Calculated properties

Within PBEsol ΔSCF on r2SCAN+rVV10 geometries, a Si atom (in a molecule with no bond to the surface; bonded to 3 H and N) of intact adsorbed SiH3(NiPr2) on amorphous SiO2 with 4.1 OH groups/nm² (at a coverage of 0.69/nm²) (remark: its lab check passed, but had no case like this; one small patch, and a learned potential made the glass; the surface is metastable, as it has a lower form; at best metastable, as a reacted form is lower) is found to have a core-level Si 2p3/2 binding energy (from the vacuum level of the adsorbate-free surface, calibrated to one measured line) of 106.74 eV and a core-level Si 2p3/2 binding-energy shift (relative to the substrate's own line) of -1.84 eV.
A surface Si atom (bonded to 3 Si, and to Si of the adsorbate; 0.4 Å below the adsorbate-free surface's top heavy atom; one of 2 alike) beside reacted SiCl2 (split into ClSi (on Si) and Cl (on Si)) on adsorbate-free Si(100) with buckled Si-Si dimers in a p(2×2) arrangement (at a coverage of 0.85/nm²) was studied in PBEsol ΔSCF on r2SCAN+rVV10 geometries (remark: its lab check passed, but had no case like this; other products may be lower), where its core-level Si 2p3/2 binding energy (from the vacuum level of the adsorbate-free surface, calibrated to one measured line) equals 104.59 eV and its core-level Si 2p3/2 binding-energy shift (relative to the substrate's own line) equals 0.25 eV.